Calculated properties

Compound	Case	Method	Electronic density of states near the Fermi level (within about 0.4 eV) [states/eV per atom]
δ-WN	point defect Y_W, 1 in 18	PBEsol	0.479